Calculated properties

## RuIr2Te6 [C2/m]
HSE06 hybrid DFT results
calculated band gap with spin-orbit coupling: 0.00 eV